Computed values

α-GeTe, [11-20], [1-100] shear strain component = +3.6% | r²SCAN (remark: without LO-TO splitting) | top zone-centre optical mode: 160 cm^-1 [measured: unstrained GeTe (rhombohedral, R3m): highest zone-centre phonon = 122 cm⁻¹ (A1 mode, Raman)]
K$_2$Pt$_3$Se$_4$ (Fmmm) | HSE | theoretical bandgap: 1.8 eV
Al4N3As (Cm) | r²SCAN | average DOS within approximately ±0.2 eV of the Fermi level: 0.026 states/eV per atom
Ga$_3$Al$_4$Sb$_7$ (I-4m2) | PET-MAD-S 1.6+D3(BJ) (machine-learned potential) (remark: without LO-TO splitting) | top zone-centre optical mode: 337 cm^-1
MgY$_2$ScN (P4/mmm) | HSE | elastic stiffness coefficient c$_{33}$: 154.5 GPa | elastic stiffness coefficient c$_{44}$: 76.88 GPa | ν (Hill average): 0.207 | polycrystalline longitudinal elastic wave velocity v$_l$: 6.355 km/s | transverse elastic wave velocity in the polycrystal: 3.861 km/s | Debye temperature Θ$_D$ from the average sound velocity: 456.6 K
BaAgSn$_3$ (I4mm) | r²SCAN | ρ: 6.878 g/cc | mean nearest-neighbour distance: 2.984 Å | lattice parameter along the a axis: 5.048 Å | length of lattice vector c: 11.39 Å | average Ag-site bond length (5 nearest neighbors): 2.813 Å
K$_2$Mg$_3$SiP$_4$ (C222) | PET-OMat-S (machine-learned potential) | min. optical phonon freq. at Γ (imag. as negative): 53.73 cm^-1 | average lattice thermal conductivity at 300 K: 1.657 W m⁻¹ K⁻¹ | average lattice thermal conductivity of the isotopically pure crystal at 300 K: 1.676 W m⁻¹ K⁻¹
K$_2$MoOF$_5$ (I4mm) | r²SCAN (remark: doubtful: two programs disagree under PBEsol) | harmonic mean of the directional hole effective masses: 7.455 m₀
TaMo5 (Cmmm), at 15 GPa | HSEsol | average DOS within approximately ±0.2 eV of the Fermi level: 0.408 states/eV per atom
Al$_5$NP$_3$As (Imm2) | HSE (remark: doubtful: it includes the strain energy of another functional's geometry) | E$_f$: -0.7 eV atom⁻¹
NbTi$_3$Sb$_2$P$_2$ (P3m1), +3% axial strain in the [0001] direction | HSE | average DOS within approximately ±0.2 eV of the Fermi level: 0.335 states/eV per atom | strain energy per atom: 6.914 meV atom⁻¹ | uniaxial stress (+ tensile, − compressive): 4.185 GPa
VW2B2 (P4/mbm) | HSE | average DOS within approximately ±0.2 eV of the Fermi level: 0.303 states/eV per atom
MgHgO$_2$ (R-3m), [0001] axis strained by +2.4%, remaining dimensions unchanged | r²SCAN | strain energy per atom: 9.821 meV atom⁻¹ | uniaxial stress (+ tensile, − compressive): 9.986 GPa
DyIrSi$_3$ (I4mm), -1% axial strain in the [100] direction | PBEsol+U (remark: doubtful: the run may have ended in a false, metastable or unconverged electronic or spin state) | net magnetization: 0.9 μB/atom
Al4P3As (Amm2), -3% biaxial strain in the (010) plane | PET-OMat-S (machine-learned potential) | average lattice thermal conductivity at 300 K: 46.15 W m⁻¹ K⁻¹ | average lattice thermal conductivity of the isotopically pure crystal at 300 K: 46.15 W m⁻¹ K⁻¹
SrMgCdInSn (C2) | LDA | average DOS within approximately ±0.4 eV of the Fermi level: 0.274 states/eV per atom